Computed values

At the r2SCAN+rVV10 level, polar orthorhombic (Pca21) Hf0.5Zr0.5O2 with Ba on 6.25% of the cation sites and compensating vacancies on 3.12% of the O sites ((111) film at +2% biaxial strain, one quasi-random Hf15Zr15Ba2O62 cell, uniform polarization reversal with oxygen crossing the cation planes, through Pbcm) (remark: not checked against measurements; the polar phase is strongly distorted) shows a barrier height for polarization switching of 137.2 meV per formula unit, an energy of the switched state relative to the initial state, with the dopant sites unchanged of 7.6 meV per formula unit, a c-axis spontaneous polarization, half the polarization change on switching of 70.2 μC/cm2 and a spontaneous polarization Ps perpendicular to the film plane of 39.5 μC/cm2. At the DD-PBE0 on HSE06 geometries level, B on Si's site next to Mg on Si's site in 4H-SiC (P63mc) (4H polytype, charge -1, spin 1, on the quasi-cubic site of Si and the quasi-cubic site of Si, about C1 symmetry, nucleus: Si with 4 C at 1.87 to 1.91 Å, 1.89 Å from the atom with the most spin) (remark: the ground state is unsure) shows a Voronoi spin population of the atom of 0.012 electrons. According to B2GP-PLYP-D3(BJ)//ωB97X-D3(BJ), the gas-phase dissociative ionization e⁻ + Cu(nacnac)(NCMe) → Cu(nacnac) + MeCN⁺ + 2 e⁻ (NCMe: acetonitrile, nacnac: N,N'-dimethyl-2,4-pentanediiminato) (remark: not checked against measurements) has a 0 K thermochemical threshold energy of 13.11 eV. According to r2SCAN+rVV10, an isolated slab with 6 metal-atom layers built from bulk P21/c ZrO2 in the (001) orientation (p(2×1), clean surfaces, 1 Ge on Zr sites per 54 Å², dopants in the top cation layer) (remark: not checked against measurements) has an average change in bond vectors upon doping, cation layer 1 counted from the surface near the dopants of 0.36 Å, an average change in bond vectors upon doping, cation layer 2 counted from the surface near the dopants of 0.19 Å, an average change in bond vectors upon doping, cation layer 3 counted from the surface near the dopants of 0.06 Å, an average change in bond vectors upon doping, cation layer 4 counted from the surface near the dopants of 0.03 Å, an average change in bond vectors upon doping, cation layer 5 counted from the surface near the dopants of 0.02 Å and an average change in bond vectors upon doping, cation layer 6 counted from the surface near the dopants of 0.02 Å. According to PBEsol ΔSCF on r2SCAN geometries, a C substitutional neighboring a Ga substitutional in germanium (at the measured lattice, charge -1, atom: C with 3 Ge at 2.07 to 2.08 Å and 1 Ga at 2.09 Å, part of the defect) (remark: such values missed their lab check; one k-point can split like atoms by about 0.3 eV; less sure, as charge may have moved towards the hole) has a C 1s binding energy minus that of carbon substituting for germanium in charge state 0 of -0.50 eV. According to DFT-PBEsol, the band of the symmetric Mo-F stretch of F bonded to Mo (one mode per cell) at the reacting site after the step MoF6 → MoF5* + F* on bare (111)-oriented Ir (1.0 nm² surface cell) (remark: the product may have lower forms) has a mean length of the bonds involved in the stretch of 1.837 Å. According to harmonic transition-state theory on RPBE//rev-vdW-DF2, the transfer of one hydrogen atom from SiHCl* to the surface, leaving SiCl*, on Co/Si-terminated CoSi(100) with Si preadsorbed at an areal density of 13.7 nm⁻² (supercell area of 1.17 nm²) (remark: the surface itself rearranges) has a lg(k_fwd/s⁻¹) at 200 °C of 8.8, a lg(k_fwd/s⁻¹) at 300 °C of 9.5, a lg(k_fwd/s⁻¹) at 400 °C of 10.1 and a lg(k_rev/s⁻¹) at 300 °C, site-normalised, unit coverages of 3.3. According to HSE06 (partly with r2SCAN force constants) + T-matrix and Boltzmann transport, a Hf dopant on a Si site in β-silicon nitride (P63/m, #176) (charge state -2, free-carrier scattering neglected, defect concentration 1 × 10²⁰ cm⁻³, T = 300 K, RTA) (remark: the same calculation in r2SCAN missed its lab check on dopants that give free carriers; the defect's scattering is probably a little low; this method makes the pure crystal's conductivity far too high) has a 50% accumulation frequency of the lattice thermal conductivity of 2.6 THz and a phonon mean free path at 50% cumulative thermal conductivity of 77 nm. According to binary-encounter-Bethe (BEB) theory on Hartree-Fock orbitals with an ωB97M-V threshold, gaseous AlMe2(Me-amd) (name: (N,N'-dimethylacetamidinato)dimethylaluminium) (remark: this method missed its lab check) has a maximum total ionisation cross section by electron impact of 22.7 Å². At the r2SCAN+rVV10 level, the reaction Si-O + HCl → Si-Cl + H-O of one molecule with one Si-O bond in SiOₓ (amorphous, x = 1.75, cell formula Si40O70) (at one 1.65 Å bond picked for a low transition state, with the attacked Si bonded to 3 O and 1 Si, and the leaving O to 2 Si at an angle of 135° to the bond, before the molecule comes) (remark: the glass is a bond-switching model) shows a Bader charge on Si at the site of attack of 2.45 e and a Bader charge on the leaving O atom of -1.64 e. At the HSE06-D3(BJ)//r2SCAN+rVV10 level, the reaction O-H* + O-Zr(NEtMe)3* → (O)2Zr(NEtMe)2* + HNEtMe (later ligand exchange; following O-H* + Zr(NEtMe)4 → O-Zr(NEtMe)3* + HNEtMe; the grafted Zr is bonded to one O and two OH of the surface) on hydroxylated α-Al2O3 (0001) with a bridging OH density of 15.3 nm⁻² (cell area 1.37 nm²) (remark: r2SCAN+rVV10 missed its lab check on barriers) shows an activation energy Ea of 0.05 eV and a reverse energy barrier from the product state before desorption of 0.28 eV. According to PBEsol on r2SCAN geometries, Pt migration by the vacancy mechanism in RhAl (Pm-3m) (on Al's site, paired with a vacancy of Al) (remark: the same calculation in r2SCAN missed its lab check; an upper bound) has a diffusion activation energy at constant vacancy concentration of 2.63 eV. According to r2SCAN on PBEsol geometries, randomly placed Ga atoms on Al sites in Al (Fm-3m) (25.0 per 100 lattice sites) (remark: a cell changed shape, which a film might not allow) has a density of states at the Fermi level of 0.39 states/(eV atom). At the r2SCAN+rVV10 level, a 4-atom In cluster on CH3-terminated Si(111), with one CH3 per top-layer Si atom (lowest-energy isomer identified, without surface reaction) (remark: this method missed its lab check) shows an energy per atom to break the cluster up completely into isolated adatoms on the surface of 1.16 eV, a reaction energy for cluster(N) → cluster(N−1) + isolated adatom, all adsorbed of 1.90 eV, a cohesive energy per atom of the adsorbed cluster, including its bonding to the surface, vs. free atoms (positive = bound) of 1.43 eV and an energy cost of dividing into two surface-bound clusters with 2 and 2 atoms of 1.98 eV. At the RPBE level, Co substituting for Cu at the coincidence interface of Al-terminated θ-CuAl2(001) with Ti(0001) (A = 1.08 nm² per solute, coincidence lattice of 3:15 surface meshes, azimuthal rotation 15°, Ti strained by 0.1% and -3.6%) (remark: the same calculation in r2SCAN missed its lab check; an idealized interface, with no sites tried inside the Ti; the partner has distorted; the interface was relaxed in a higher electronic state; its electronic state is unsure; the conductor would break within itself first; the fracture surfaces are metastable) shows a Rice-Wang ΔW_sep per solute, solute retained on the cleaved Ti surface (< 0 embrittling) of 1.67 eV. According to DFT-r2SCAN, an O atom (bonded to 4 Zn; 3.73 Å from the defect) at interstitial H (charge -1; as H on metal; nearest metals Zn at 1.6 Å, Zn at 1.6 Å, Zn at 2.6 Å, Zn at 2.7 Å and Zn at 2.9 Å) in amorphous In-Zn mixed oxide with a molar In-to-Zn ratio of 1:5 (remark: not checked against measurements; a learned potential made the glass; the structure isn't a minimum in HSE06; usually not the lowest form at this charge; includes a lasting rearrangement of the glass; without the cell's charged background, about 0.2 eV higher per unit of positive charge; with the core hole its sign may differ) has an O 1s binding energy shift without final-state effects, relative to the O average in the defect-free film of 0.11 eV and an O 1s binding energy shift in the initial-state approximation, relative to the same atom without the defect of 0.03 eV.